Calculated properties

Within DFT (PBEsol), the band of the S-H stretch of weakly hydrogen-bonded SH bonded to Ge (2 modes per cell) at the reacting site before the step S-H* + MoO2Cl2 → S-MoO2Cl* + HCl on germanium (100)-(2×1) surface with one SH group and one hydrogen atom per dimer and the groups lined up on one side of the row (1.3 nm² supercell) (remark: not checked against measurements) is found to have a per-cell infrared absorption intensity for light polarized normal to the surface of 0.2 km/mol. The band of the skeletal bend at Hf bonded to three N and O (mixed with the torsion of CH3 bonded to N; skeletal bend at N bonded to two C and Hf; one mode per cell) at the reacting site after the step O-H* + Hf(NMe2)4 → O-Hf(NMe2)3* + HNMe2 on Si0.5Ge0.5(100) in which the dimer Si carries OH and the dimer Ge carries H, alternating sides along the row (1.2 nm² supercell) was studied in DFT (PBEsol) (remark: not checked against measurements; one random arrangement of the alloy; the product may have lower forms; rough, from few k-points), where its infrared intensity per cell, sum of the two in-plane polarizations equals 8.6 km/mol. Within DFT (PBEsol), the band of the umbrella of SiH3 bonded to Si (one mode per cell) at the reacting site after the step SiH4(g) → SiH3* + H* (at the two atoms of one dimer (bare Si and bare Si)) on clean Si0.25Ge0.75(001)-2×1 (2.5 nm² cell) (remark: not checked against measurements; the product may have lower forms) is found to have a per-cell infrared absorption intensity for light polarized normal to the surface of 100 km/mol. The band of the symmetric N-H stretch of NH2 bonded to two Hf (2 modes per cell) at the reacting site before the step N-H* + MoO2Cl2 → N-MoO2Cl* + HCl on aminated monoclinic HfO2(001) with surface densities of 3.8 bridging NH2/nm² and 3.8 bridging OH/nm² (1.1 nm² supercell) was studied in DFT (PBEsol) (remark: not checked against measurements), where its per-cell infrared absorption intensity for light polarized normal to the surface equals 3.4 km/mol. Within rev-vdW-DF2, the band of the C-H stretch of CH3 bonded to N (the lower in wavenumber of 2 such; 4 modes per cell) at the reacting site after the step SiMe2(NMe2)2 → SiMe2(NMe2)* + NMe2* on bare α-Al2O3(0001) slab (1.4 nm² supercell) (remark: not checked against measurements; other bonds also changed, which the equation doesn't show; the product may have lower forms) is found to have a per-cell infrared absorption intensity for light polarized normal to the surface of 120 km/mol. Within r²SCAN+rVV10, the band of the rock of CH3 bonded to C (mixed with the skeletal bend at CH bonded to two C and O; the 4th highest in wavenumber of 4 such; one mode per cell) at the reacting site after the step AlMe2(OiPr) → AlMe(OiPr)* + Me* on bare Ru(0001) (1.0 nm² cell) (remark: not checked against measurements; the product may have lower forms) is found to have a per-cell infrared absorption intensity for light polarized normal to the surface of 0.2 km/mol. Within DFT (PBEsol), the band of the antisymmetric deformation of SiH3 bonded to O (2 modes per cell) at the reacting site after the step O-H* + SiH3(NiPr2) → O-SiH3* + HNiPr2 on amorphous SiO2 with 4.1 OH per nm² (1.5 nm² cell) (remark: not checked against measurements; one small patch, and a learned potential made the glass; the product may have lower forms) is found to have a per-cell infrared absorption intensity for light polarized normal to the surface of 38 km/mol. The band of the umbrella of CH3 bonded to Ir (one mode per cell) at the reacting site before the step Me* + H* → CH4 (earlier: CH4 dissociates at a bond to H) on clean Ir(111) surface (1.0 nm² supercell) was studied in rev-vdW-DF2 (remark: not checked against measurements), where its per-cell infrared absorption intensity for light polarized normal to the surface equals 0.1 km/mol. The band of the rock of NH2 bonded to Si (4 modes per cell) at the reacting site before the step N-H* + Hf(MeCp)2Me(OMe) → N-Hf(MeCp)2(OMe)* + CH4 on β-Si3N4(0001) with 6.0 NH2 and 6.0 NH per nm² (1.5 nm² cell) was studied in r²SCAN+rVV10 (remark: not checked against measurements), where its per-cell infrared absorption intensity for light polarized normal to the surface equals 8.8 km/mol. Within DFT (PBEsol), the band of the rock of CH3 bonded to N (the highest in wavenumber of 3 such; one mode per cell) at the reacting site after the step SiMe3(NMe2) → SiMe3* + NMe2* on adsorbate-free monoclinic ZrO2(-111) (1.3 nm² supercell) (remark: not checked against measurements; the product may have lower forms; rough, from few k-points) is found to have an infrared intensity per cell, sum of the two in-plane polarizations of 2.7 km/mol. Within rev-vdW-DF2, the band of the rock of CH3 bonded to Si (the 3rd highest in wavenumber of 3 such; one mode per cell) at the reacting site after the step O-H* + SiMe3(NMe2) → O-SiMe3* + HNMe2 on hydroxylated wurtzite ZnO(0001), with 5.6 bridging OH per nm² (1.1 nm² cell) (remark: not checked against measurements; the slab has an unscreened polarization field; the product may have lower forms) is found to have a per-cell infrared absorption intensity for light polarized normal to the surface of 0.0 km/mol. Within DFT (PBEsol), the band of the Si-H stretch of SiH bonded to three Si (2 modes per cell) at the reacting site after the step O-H* + O-MoO2Cl* → (O)2MoO2* + HCl (earlier: MoO2Cl2 binds at O-H and loses Cl as HCl) on Si(100)-(2×1), with one OH and one H on each dimer, and every OH on the same side of the row (1.2 nm² cell) (remark: not checked against measurements; the product may have lower forms) is found to have a per-cell infrared absorption intensity for light polarized normal to the surface of 16 km/mol. The band of the symmetric Si-C stretch of CH3 bonded to Si (one mode per cell) at the reacting site after the step O-H* + SiMe3(NMe2) → O-SiMe3* + HNMe2 on a-InGaZnO4 (6.9 OH/nm²) (1.2 nm² supercell) was studied in DFT (PBEsol) (remark: not checked against measurements; one small patch, and a learned potential made the glass; the product may have lower forms; rough, from few k-points), where its infrared intensity per cell, sum of the two in-plane polarizations equals 0.5 km/mol. Within rev-vdW-DF2, the band of the Si-O stretch of OH bonded to Si (the lower in wavenumber of 2 such; 8 modes per cell) at the reacting site before the step O-H* + MoO2Cl2 → O-MoO2Cl* + HCl on 4H-SiC(0001) surface with each topmost Si atom terminated by one OH group (1.0 nm² supercell) (remark: not checked against measurements; an idealized termination) is found to have a per-cell infrared absorption intensity for light polarized normal to the surface of 0.8 km/mol.